DFT results

- diamond cubic Si [Fd-3m], Mn on Si's site, charge +1, spin 1, about Td symmetry, nucleus: Si with 4 Si at 2.36 Å, 5.95 Å from the atom with the most spin, mean of 12 alike: r2SCAN on HSE06 geometries (remark: may be spin-contaminated; the isotropic part lacks core polarization) isotropic ²⁹Si hyperfine coupling a 3.47 MHz, axial ²⁹Si hyperfine coupling b (A∥ = a + 2b) 1.34 MHz